Relaxed structures from a DFT study of a Ga dangling bond (backed by three N) near the interface of SiO2 on the polar faces of Al0.25Ga0.75N

They can include metastable forms and reference structures, such as a clean host or a free molecule. Learned potentials proposed many of the starting structures, and made any amorphous part.

A reaction's end (Al20FGa59H7N75O73Si33), relaxed in r2SCAN:
268
Lattice="11.4786 0 0 -0.4415 11.4701 0 0.8757 -0.6175 24.9292" pbc="T T T"
N 2.262 8.835 0.434
N 8.457 7.174 0.491
N 4.581 11.053 0.571
N 9.362 4.152 0.67
N 6.204 4.889 0.733
N 3.257 5.713 0.704
N 0.12 6.442 0.683
N 5.387 7.923 0.671
N 0.994 3.389 0.832
N 10.715 9.556 0.827
N 7.741 10.314 0.825
N 1.836 0.409 0.852
N 10.333 1.13 0.917
N 7.182 1.897 0.852
N 4.091 2.693 0.943
Ga 7.991 5.401 1.242
Ga 1.881 7.025 1.246
Ga 10.254 7.706 1.218
Ga 4.056 9.289 1.2
Ga 6.75 0.077 1.33
Ga 3.701 0.842 1.289
Ga 11.114 4.695 1.317
Ga 7.178 8.508 1.296
Al 1.011 10.06 1.264
Al 0.553 1.652 1.442
Ga 8.969 2.387 1.386
Ga 2.744 3.972 1.41
Al 4.98 6.167 1.362
Al 9.443 10.849 1.411
Ga 5.869 3.164 1.485
N 7.987 5.442 3.229
N 1.929 7.005 3.238
N 10.229 7.714 3.196
N 7.111 8.478 3.243
N 4.062 9.218 3.205
N 1.056 9.977 3.183
N 6.727 0.083 3.282
N 3.681 0.849 3.267
N 0.583 1.641 3.307
N 8.924 2.401 3.33
N 2.763 3.993 3.345
N 11.125 4.685 3.266
N 4.961 6.211 3.265
N 9.397 10.788 3.286
N 5.863 3.201 3.398
Ga 10.734 9.496 3.838
Ga 1.905 0.322 3.856
Ga 10.274 1.119 3.899
Ga 4.075 2.648 3.929
Ga 0.987 3.434 3.929
Ga 9.345 4.204 3.903
Al 6.272 4.969 3.909
Al 3.217 5.741 3.894
Ga 0.12 6.476 3.852
Ga 8.467 7.215 3.872
Al 5.377 7.98 3.852
Al 2.337 8.752 3.861
Ga 7.612 10.268 3.893
Ga 4.526 11.013 3.896
Ga 7.161 1.867 3.95
N 1.887 0.33 5.805
N 10.26 1.108 5.832
N 9.39 4.209 5.849
N 6.271 4.964 5.807
N 3.184 5.745 5.802
N 0.139 6.445 5.828
N 8.468 7.235 5.824
N 5.361 8.016 5.767
N 2.354 8.727 5.792
N 10.718 9.505 5.787
N 7.563 10.301 5.849
N 7.136 1.831 5.888
N 4.064 2.642 5.872
N 0.949 3.443 5.863
N 4.544 10.998 5.865
Ga 0.556 1.617 6.428
Ga 8.926 2.394 6.434
Al 11.128 4.693 6.428
Al 1.878 6.972 6.404
Ga 10.248 7.729 6.424
Al 4.089 9.246 6.436
Ga 1.002 10.015 6.423
Ga 9.37 10.778 6.41
Al 6.708 0.079 6.465
Ga 3.652 0.833 6.457
Ga 5.845 3.178 6.483
Ga 2.737 3.949 6.452
Ga 8.028 5.454 6.499
Ga 4.96 6.237 6.495
Ga 7.124 8.498 6.476
N 11.12 4.666 8.311
N 1.882 6.945 8.311
N 9.363 10.767 8.342
N 6.693 0.097 8.361
N 3.616 0.874 8.416
N 0.579 1.572 8.366
N 8.919 2.382 8.352
N 5.81 3.215 8.443
N 2.767 3.903 8.403
N 10.213 7.747 8.368
N 7.079 8.468 8.44
N 4.12 9.219 8.354
N 0.999 10.069 8.395
N 7.979 5.429 8.451
N 5.005 6.231 8.5
Ga 10.244 1.094 8.942
Ga 0.064 6.458 8.92
Ga 2.329 8.741 8.902
Al 1.882 0.362 8.967
Ga 7.157 1.892 9.014
Al 4.075 2.649 8.954
Ga 0.957 3.383 8.982
Ga 9.358 4.158 9.01
Ga 3.221 5.68 9.032
Ga 10.678 9.518 9.001
Ga 7.59 10.274 8.98
Ga 4.501 11.027 9.025
Al 6.274 4.937 9.137
Ga 8.455 7.221 9.085
Al 5.371 7.998 9.139
N 10.24 1.11 10.845
N 4.053 2.668 10.817
N 11.573 6.486 10.836
N 1.881 0.365 10.893
N 0.919 3.303 10.922
N 9.382 4.094 10.926
N 2.289 8.682 10.858
N 7.616 10.284 10.893
N 7.218 1.893 10.953
N 8.478 7.221 11.025
N 10.696 9.551 10.991
N 4.455 11.003 11.02
N 6.283 4.921 11.098
N 3.146 5.704 11.069
N 5.296 8.062 11.114
Al 1.802 6.943 11.23
Ga 1.018 10.032 11.331
Ga 6.72 0.11 11.527
Ga 3.665 0.929 11.463
Al 0.486 1.537 11.514
Al 8.973 2.354 11.546
Ga 2.679 3.856 11.506
Ga 11.144 4.672 11.505
Ga 9.349 10.834 11.516
Ga 5.813 3.077 11.617
Ga 8.132 5.399 11.695
Ga 10.257 7.725 11.719
Ga 7.169 8.528 11.66
Al 3.904 9.295 11.702
Ga 4.962 6.216 11.807
O 11.696 0.938 13.125
O 5.314 2.136 13.131
O 9.295 2.131 13.238
F 2.542 3.301 13.194
O 11.443 5.18 13.221
H 10.513 7.875 13.221
O 2.915 9.504 13.205
O 6.903 -0.16 13.282
H 3.135 0.414 13.415
O 8.769 5.298 13.391
O 7.568 8.869 13.417
H 3.035 1.166 13.494
O 5.063 6.16 13.626
O 9.082 11.033 13.669
Si 10.298 1.081 13.932
Si 7.52 10.36 14.011
Si 10.166 5.256 14.199
Si 5.415 2.343 14.733
Si 3.153 9.252 14.817
O 6.52 3.537 14.907
Si 4.295 6.319 15.039
O 3.465 7.702 15.021
O 4.422 10.193 15.079
O 10.297 3.997 15.204
O 3.152 5.166 15.156
O 10.21 6.556 15.204
O 3.93 2.648 15.302
O 10.68 1.449 15.457
O 5.915 1.085 15.615
O 7.032 10.426 15.555
O 1.291 3.161 15.68
Si 2.819 3.713 15.797
O 1.914 9.574 15.825
Si 5.536 10.98 15.932
Si 11.195 2.924 15.986
O 7.933 5.563 16.018
Si 7.298 4.06 16.218
O 5.261 6.405 16.372
Si 9.1 6.677 16.361
O 8.735 8.264 16.572
O 10.958 9.725 16.712
O 8.326 2.957 16.797
Si 1.019 9.436 17.182
O 3.061 3.888 17.372
O 6.16 4.19 17.373
Si 9.52 9.415 17.42
O 5.145 10.648 17.453
O 10.803 3.03 17.569
O 8.609 10.731 17.729
Si 5.757 5.705 17.774
O 9.647 6.227 17.821
O 1.108 7.98 17.943
Si 9.269 2.944 18.126
O 1.517 10.573 18.25
O 7.077 6.277 18.581
Si 3.221 4.665 18.749
O 4.511 5.657 18.791
O 9.941 8.919 18.91
Si 5.504 -0.378 18.999
O 9.096 1.585 18.965
O 1.93 5.608 18.981
Si 8.598 5.782 18.98
Si 8.567 0.07 19.076
O 4.547 0.929 19.145
O 8.792 4.17 19.093
Si 1.462 7.118 19.297
O 6.997 0.087 19.357
Si 1.759 -0.326 19.766
O 3.448 3.474 19.804
O 4.563 9.778 19.837
O 2.135 1.235 19.944
O 2.684 7.896 20.013
Si 3.622 1.9 20.078
Si 10.049 9.843 20.246
O 11.274 10.884 20.207
O 11.691 6.896 20.332
O 9.032 6.491 20.359
O 8.746 10.774 20.368
Si 3.352 9.175 20.738
O 2.25 10.355 20.826
Si 10.306 7.134 21.121
O 10.18 8.726 21.386
O 4.335 1.93 21.525
O 5.759 -0.249 22.086
O 3.665 8.702 22.271
Si 5.228 1.167 22.605
O 10.176 6.47 22.635
O 6.157 8.628 23.142
O 5.327 4.176 23.223
O 1.556 7.306 23.21
O 11.477 4.237 23.277
O 2.728 4.702 23.324
O 6.429 1.931 23.389
O 10.151 1.905 23.371
O 8.761 4.109 23.36
O 7.397 6.25 23.384
O 1.516 0.881 23.48
O 4.669 6.601 23.518
O 8.727 8.325 23.541
Si 2.679 8.387 23.539
Ga 5.986 10.362 23.514
O 8.171 -0.565 23.556
O 10.308 10.351 23.619
O 4.098 0.65 23.733
Ga 7 3.718 23.715
Ga 1.159 5.57 23.653
Si 8.954 6.742 23.677
O 1.957 9.86 23.66
Si 10.182 3.452 23.78
Si 4.179 5.071 23.828
Si 6.139 7.226 23.819
Ga 11.25 0.595 23.864
Si 2.681 -0.058 24.018
Si 8.832 9.852 23.982
H 1.898 2.761 24.735
H 11.537 9.031 24.735
H 8.014 1.254 24.756
H 5.063 2.125 24.86

A reaction's end (Al20FGa59H7N75O73Si33), relaxed in HSE06:
268
Lattice="11.4786 0 0 -0.4415 11.4701 0 0.8757 -0.6175 24.9292" pbc="T T T"
N 2.272 8.836 0.441
N 8.464 7.18 0.496
N 4.59 11.054 0.582
N 9.367 4.155 0.676
N 6.21 4.889 0.736
N 3.266 5.713 0.705
N 0.13 6.442 0.691
N 5.396 7.925 0.678
N 1 3.389 0.841
N 10.722 9.557 0.838
N 7.746 10.314 0.84
N 1.843 0.407 0.867
N 10.336 1.135 0.93
N 7.187 1.9 0.863
N 4.097 2.692 0.95
Ga 7.994 5.404 1.242
Ga 1.891 7.027 1.249
Ga 10.262 7.707 1.223
Ga 4.063 9.29 1.203
Ga 6.757 0.081 1.341
Ga 3.709 0.842 1.298
Ga 11.12 4.694 1.322
Ga 7.184 8.507 1.302
Al 1.018 10.058 1.271
Ga 8.972 2.392 1.396
Ga 2.752 3.972 1.411
Al 4.987 6.168 1.364
Al 9.451 10.852 1.419
Al 0.557 1.652 1.451
Ga 5.873 3.167 1.491
N 7.989 5.441 3.228
N 1.932 7.004 3.237
N 10.231 7.712 3.198
N 7.113 8.479 3.245
N 4.064 9.218 3.202
N 1.059 9.975 3.189
N 6.728 0.086 3.288
N 3.683 0.849 3.271
N 0.584 1.642 3.314
N 8.924 2.403 3.337
N 2.765 3.994 3.343
N 11.125 4.685 3.268
N 4.965 6.211 3.265
N 9.397 10.789 3.292
N 5.865 3.201 3.401
Ga 0.124 6.474 3.85
Al 5.377 7.98 3.85
Ga 10.733 9.494 3.835
Ga 1.908 0.322 3.856
Ga 10.274 1.121 3.899
Ga 4.078 2.651 3.928
Ga 0.99 3.438 3.927
Ga 9.347 4.206 3.907
Al 6.274 4.968 3.911
Al 3.22 5.741 3.893
Ga 8.465 7.213 3.87
Al 2.343 8.749 3.86
Ga 7.609 10.27 3.893
Ga 4.527 11.012 3.896
Ga 7.16 1.87 3.958
N 1.883 0.332 5.804
N 10.256 1.11 5.832
N 6.269 4.959 5.807
N 3.185 5.741 5.795
N 0.137 6.441 5.822
N 8.462 7.23 5.818
N 5.359 8.014 5.76
N 2.355 8.724 5.785
N 10.709 9.501 5.784
N 7.556 10.302 5.849
N 7.13 1.834 5.894
N 4.062 2.641 5.864
N 0.95 3.445 5.859
N 9.389 4.208 5.853
N 4.54 10.997 5.856
Ga 0.553 1.624 6.42
Ga 8.921 2.394 6.432
Ga 2.74 3.946 6.45
Al 11.13 4.69 6.428
Al 1.879 6.966 6.393
Ga 10.243 7.719 6.409
Al 4.092 9.248 6.43
Ga 1 10.011 6.401
Ga 9.361 10.779 6.398
Al 6.696 0.08 6.464
Ga 3.653 0.835 6.452
Ga 5.832 3.178 6.492
Ga 8.022 5.451 6.497
Ga 4.958 6.236 6.489
Ga 7.119 8.494 6.465
N 11.123 4.662 8.312
N 1.879 6.939 8.295
N 10.201 7.73 8.35
N 4.123 9.223 8.344
N 9.345 10.77 8.337
N 6.669 0.099 8.358
N 3.609 0.872 8.398
N 0.567 1.587 8.36
N 8.911 2.381 8.353
N 2.771 3.901 8.392
N 7.971 5.422 8.449
N 7.075 8.462 8.425
N 0.987 10.057 8.366
N 5.791 3.212 8.452
N 5.004 6.23 8.481
Al 1.877 0.361 8.919
Ga 10.237 1.098 8.915
Ga 0.068 6.456 8.906
Ga 2.334 8.734 8.865
Ga 10.663 9.501 8.945
Ga 7.141 1.892 9.005
Al 4.052 2.638 8.991
Ga 0.982 3.398 8.988
Ga 9.356 4.159 9.001
Ga 3.224 5.674 9.032
Ga 7.556 10.272 8.951
Al 6.261 4.937 9.136
Ga 8.443 7.215 9.077
Al 5.367 7.992 9.127
Ga 4.474 11.033 9.053
N 1.826 0.348 10.805
N 10.234 1.1 10.85
N 4.014 2.639 10.842
N 11.58 6.487 10.824
N 2.281 8.696 10.816
N 7.213 1.893 10.939
N 0.944 3.314 10.936
N 9.384 4.094 10.919
N 10.668 9.529 10.938
N 7.576 10.286 10.868
N 3.151 5.724 11.02
N 8.468 7.218 11.018
N 4.423 11.001 11.041
N 6.268 4.924 11.099
N 5.305 8.053 11.095
Al 1.815 6.954 11.197
Ga 0.992 10.026 11.187
Al 0.496 1.548 11.363
Ga 9.317 10.801 11.381
Ga 6.68 0.118 11.524
Al 8.958 2.359 11.521
Ga 11.152 4.675 11.491
Ga 3.6 0.912 11.605
Ga 5.78 3.07 11.584
Ga 2.71 3.871 11.662
Ga 8.117 5.394 11.683
Ga 10.253 7.712 11.693
Ga 7.157 8.529 11.651
Al 3.904 9.265 11.691
Ga 4.932 6.219 11.805
O 11.742 1.027 13.123
O 5.357 2.168 13.128
O 9.357 2.156 13.21
H 2.716 3.827 13.19
O 11.421 5.175 13.212
H 10.51 7.88 13.2
O 2.998 9.23 13.218
O 6.995 -0.058 13.272
F 2.83 0.816 13.261
O 8.756 5.296 13.383
O 7.58 8.934 13.394
H 1.135 0.92 13.575
O 4.98 6.215 13.638
O 9.12 11.066 13.765
Si 10.244 1.097 13.98
Si 7.526 10.405 14.022
Si 10.149 5.263 14.186
Si 5.405 2.377 14.717
Si 3.189 9.232 14.835
O 6.53 3.546 14.937
O 4.367 10.299 15.029
Si 4.326 6.347 15.106
O 3.919 2.763 15.226
O 10.301 4.004 15.197
O 10.201 6.553 15.199
O 3.126 5.25 15.261
O 3.612 7.768 15.295
O 10.771 1.476 15.44
O 6.982 10.456 15.547
O 5.871 1.134 15.637
O 1.312 3.219 15.649
Si 2.837 3.77 15.842
O 1.895 9.558 15.786
Si 5.486 11.024 15.916
Si 11.227 2.975 15.988
O 7.961 5.528 16.048
Si 7.322 4.029 16.245
O 5.352 6.304 16.391
Si 9.109 6.657 16.372
O 8.734 8.24 16.58
O 10.964 9.692 16.699
O 8.376 2.929 16.789
Si 1.032 9.419 17.158
O 3.069 3.833 17.419
O 6.227 4.128 17.442
Si 9.532 9.39 17.413
O 5.096 10.664 17.433
O 10.841 3.032 17.566
O 8.634 10.715 17.705
Si 5.805 5.644 17.813
O 9.671 6.214 17.826
O 1.132 7.979 17.948
Si 9.304 2.924 18.125
O 1.514 10.572 18.216
O 7.111 6.236 18.621
Si 3.235 4.645 18.78
O 4.541 5.61 18.806
O 9.134 1.559 18.946
O 9.946 8.902 18.903
Si 5.505 -0.375 18.983
Si 8.583 0.051 19.048
O 1.954 5.605 18.979
Si 8.639 5.755 18.992
O 8.84 4.145 19.095
O 4.57 0.942 19.165
O 7.012 0.073 19.303
Si 1.492 7.117 19.296
Si 1.76 -0.343 19.735
O 3.435 3.464 19.846
O 4.574 9.792 19.839
O 2.147 1.212 19.931
O 2.73 7.875 20
Si 3.623 1.887 20.095
Si 10.054 9.833 20.23
O 11.274 10.876 20.175
O 11.728 6.908 20.343
O 8.748 10.757 20.344
O 9.081 6.461 20.365
Si 3.365 9.167 20.727
O 2.237 10.32 20.789
Si 10.336 7.133 21.127
O 10.19 8.725 21.375
O 4.318 1.912 21.546
O 5.78 -0.236 22.106
O 3.663 8.709 22.267
Si 5.227 1.167 22.622
O 10.188 6.488 22.645
O 5.35 4.214 23.211
O 1.578 7.302 23.226
O 6.16 8.633 23.159
O 11.48 4.252 23.289
O 2.747 4.707 23.331
O 6.411 1.949 23.405
O 10.173 1.916 23.378
O 8.769 4.111 23.371
O 7.41 6.263 23.391
O 1.525 0.876 23.508
O 4.674 6.618 23.534
O 8.733 8.336 23.55
Si 2.695 8.387 23.546
Ga 6.001 10.366 23.528
O 8.183 -0.56 23.578
O 10.315 10.354 23.649
O 4.107 0.636 23.75
Ga 7.006 3.728 23.719
Ga 1.179 5.568 23.665
Si 8.964 6.755 23.683
O 1.973 9.857 23.675
Si 10.19 3.459 23.789
Si 4.195 5.084 23.831
Si 6.15 7.231 23.83
Ga 11.257 0.599 23.878
Si 2.689 -0.063 24.038
Si 8.84 9.856 24.003
H 1.901 2.748 24.746
H 11.545 9.041 24.748
H 8.021 1.254 24.769
H 5.078 2.116 24.868

A reaction's end (Al20FGa59H7N75O73Si33), relaxed in HSE06:
268
Lattice="11.4786 0 0 -0.4415 11.4701 0 0.8757 -0.6175 24.9292" pbc="T T T"
N 8.499 7.187 0.491
N 2.309 8.841 0.452
N 4.635 11.067 0.585
N 9.41 4.162 0.682
N 6.248 4.898 0.747
N 3.309 5.721 0.715
N 0.171 6.447 0.706
N 5.431 7.94 0.685
N 10.759 9.563 0.847
N 7.789 10.331 0.846
N 1.886 0.414 0.885
N 10.379 1.14 0.931
N 7.231 1.91 0.87
N 1.046 3.396 0.851
N 4.145 2.699 0.955
Ga 8.037 5.413 1.249
Ga 10.301 7.713 1.231
Ga 4.105 9.306 1.214
Ga 3.758 0.851 1.307
Ga 11.163 4.699 1.334
Ga 1.933 7.032 1.264
Ga 7.226 8.521 1.306
Al 1.058 10.062 1.28
Ga 6.799 0.09 1.351
Ga 9.018 2.398 1.405
Ga 2.801 3.977 1.421
Al 5.031 6.18 1.375
Al 9.494 10.859 1.431
Al 0.599 1.659 1.46
Ga 5.918 3.176 1.505
N 8.044 5.451 3.236
N 1.987 7.008 3.249
N 10.282 7.716 3.207
N 4.123 9.228 3.214
N 1.114 9.976 3.194
N 6.787 0.09 3.298
N 3.745 0.856 3.279
N 0.637 1.647 3.32
N 8.981 2.408 3.346
N 11.179 4.69 3.277
N 5.021 6.221 3.277
N 7.171 8.488 3.252
N 9.453 10.795 3.301
N 5.922 3.207 3.415
N 2.824 3.998 3.354
Ga 10.788 9.499 3.845
Ga 1.967 0.326 3.852
Ga 10.331 1.124 3.914
Ga 4.135 2.655 3.943
Ga 1.046 3.442 3.933
Ga 9.401 4.212 3.916
Al 6.334 4.975 3.92
Al 3.279 5.746 3.904
Ga 0.176 6.48 3.861
Ga 8.52 7.222 3.888
Al 5.439 7.991 3.862
Al 2.402 8.754 3.868
Ga 7.67 10.277 3.912
Ga 4.589 11.021 3.913
Ga 7.219 1.871 3.969
N 1.961 0.33 5.791
N 10.328 1.111 5.844
N 6.342 4.965 5.817
N 3.256 5.744 5.811
N 0.2 6.444 5.833
N 8.527 7.242 5.839
N 5.439 8.025 5.775
N 2.431 8.725 5.79
N 10.778 9.504 5.788
N 7.2 1.831 5.904
N 4.13 2.644 5.886
N 1.016 3.447 5.862
N 9.452 4.213 5.86
N 7.636 10.309 5.869
N 4.62 11.003 5.875
Ga 0.636 1.615 6.418
Ga 8.991 2.395 6.442
Al 11.194 4.688 6.434
Al 1.943 6.972 6.396
Ga 10.311 7.732 6.43
Al 4.167 9.253 6.441
Ga 1.071 10.016 6.398
Ga 9.443 10.781 6.436
Al 6.781 0.079 6.497
Ga 3.718 0.828 6.464
Ga 5.913 3.179 6.492
Ga 2.798 3.947 6.454
Ga 8.095 5.46 6.515
Ga 5.037 6.248 6.488
Ga 7.195 8.514 6.503
N 0.684 1.566 8.34
N 11.189 4.644 8.319
N 1.947 6.938 8.3
N 1.082 10.054 8.338
N 6.778 0.092 8.399
N 3.69 0.864 8.414
N 8.986 2.381 8.355
N 2.833 3.901 8.409
N 10.283 7.739 8.369
N 4.21 9.231 8.354
N 9.462 10.771 8.372
N 5.883 3.213 8.453
N 8.05 5.436 8.471
N 5.091 6.247 8.489
N 7.164 8.495 8.473
Ga 10.358 1.124 8.928
Al 4.144 2.635 8.931
Ga 0.125 6.441 8.903
Ga 2.408 8.751 8.857
Al 1.954 0.322 8.973
Ga 7.235 1.889 9.036
Ga 1.018 3.351 8.995
Ga 9.422 4.147 9.018
Ga 3.309 5.691 8.974
Ga 10.8 9.506 9.001
Ga 7.698 10.294 9.047
Al 6.339 4.94 9.138
Ga 8.526 7.236 9.104
Ga 4.574 11.04 9.06
Al 5.454 8.015 9.151
N 10.412 1.201 10.799
N 4.106 2.669 10.794
N 0.171 6.457 10.826
N 2.406 8.64 10.775
N 1.961 0.249 10.851
N 9.445 4.084 10.938
N 7.29 1.893 10.983
N 1.002 3.284 10.961
N 3.237 5.709 11.005
N 8.541 7.238 11.047
N 10.856 9.503 10.964
N 7.793 10.334 10.986
N 6.331 4.919 11.103
Al 1.889 6.934 11.104
N 5.38 8.084 11.139
N 4.522 11.034 11.061
Ga 2.754 3.876 11.321
Ga 9.633 10.907 11.442
Ga 3.659 0.958 11.539
Al 9.081 2.319 11.549
Ga 11.21 4.656 11.494
Ga 1.179 9.956 11.482
Ga 6.819 0.106 11.596
Ga 5.864 3.057 11.595
Al 3.948 9.312 11.632
Al 0.686 1.423 11.691
Ga 8.185 5.399 11.662
Ga 10.346 7.728 11.694
Ga 7.271 8.579 11.729
Ga 5.027 6.233 11.801
F 2.131 1.725 12.85
O 11.3 0.257 12.958
O 5.165 2.102 13.078
O 2.609 9.58 13.054
O 9.313 1.925 13.23
H 2.716 4.383 13.22
O 11.452 5.124 13.232
H 10.58 7.845 13.212
H 2.74 3.617 13.264
O 6.879 -0.119 13.362
O 8.764 5.273 13.367
O 7.428 8.884 13.522
O 4.936 6.052 13.63
Si 10.168 0.823 14.038
Si 10.151 5.232 14.172
Si 7.332 10.335 14.221
O 8.835 10.983 14.412
Si 5.283 2.393 14.67
Si 2.929 9.358 14.677
O 6.462 3.52 14.789
O 3.555 7.889 14.8
O 4.018 10.505 14.881
Si 4.232 6.441 15.03
O 3.811 2.91 15.118
O 10.215 3.958 15.16
O 10.181 6.524 15.181
O 10.922 1.453 15.321
O 3.01 5.381 15.309
O 6.545 10.297 15.649
O 5.673 1.176 15.651
O 1.245 3.356 15.683
O 1.758 9.475 15.776
Si 11.176 2.941 15.929
Si 2.762 3.873 15.872
O 7.841 5.585 15.923
Si 5.14 11.053 15.898
Si 7.211 4.084 16.104
Si 9.025 6.667 16.286
O 5.162 6.53 16.385
O 8.65 8.249 16.472
O 8.227 2.986 16.703
O 10.883 9.688 16.666
O 6.043 4.239 17.223
Si 0.922 9.409 17.167
Si 9.429 9.399 17.318
O 3.071 3.834 17.429
O 4.602 10.694 17.371
O 10.707 2.967 17.494
O 8.546 10.735 17.567
Si 5.678 5.73 17.73
O 9.551 6.215 17.75
O 1.048 7.973 17.947
Si 9.163 2.926 18.03
O 1.409 10.57 18.216
O 7.008 6.252 18.538
O 8.916 1.564 18.839
Si 3.17 4.649 18.799
O 4.47 5.62 18.793
O 9.8 8.908 18.822
Si 5.293 -0.377 18.912
Si 8.429 0.036 18.898
Si 8.53 5.758 18.921
O 6.848 -0.032 19.043
O 8.718 4.146 19.014
O 1.869 5.593 18.96
O 4.476 0.993 19.197
Si 1.405 7.104 19.289
Si 1.633 -0.362 19.747
O 4.423 9.816 19.828
O 3.317 3.472 19.88
O 2.058 1.181 19.992
O 2.652 7.834 20.004
Si 3.521 1.896 20.147
Si 9.893 9.842 20.147
O 11.127 10.878 20.129
O 8.582 10.768 20.216
O 8.983 6.442 20.302
O 11.627 6.926 20.313
Si 3.25 9.147 20.725
O 2.07 10.25 20.797
Si 10.22 7.14 21.073
O 10.016 8.732 21.296
O 4.255 1.919 21.582
O 5.81 -0.205 22.084
O 3.634 8.71 22.247
Si 5.228 1.181 22.616
O 10.13 6.498 22.588
O 5.384 4.248 23.206
O 1.584 7.311 23.247
O 6.152 8.654 23.162
O 11.489 4.292 23.284
O 2.778 4.711 23.346
O 10.225 1.929 23.378
O 6.412 1.972 23.393
O 8.792 4.11 23.383
O 7.413 6.275 23.398
O 1.567 0.88 23.52
O 4.68 6.642 23.549
Ga 6.03 10.395 23.514
O 8.215 -0.548 23.576
O 8.733 8.347 23.575
Si 2.712 8.386 23.562
O 10.346 10.358 23.635
Ga 7.029 3.74 23.727
Ga 1.212 5.574 23.681
Si 8.966 6.766 23.685
O 1.997 9.858 23.705
O 4.149 0.616 23.765
Si 10.221 3.472 23.795
Si 4.224 5.099 23.842
Si 6.161 7.254 23.838
Ga 11.296 0.601 23.881
Si 8.873 9.87 24.01
Si 2.724 -0.063 24.06
H 8.068 1.262 24.776
H 1.95 2.755 24.757
H 11.584 9.046 24.757
H 5.133 2.121 24.874
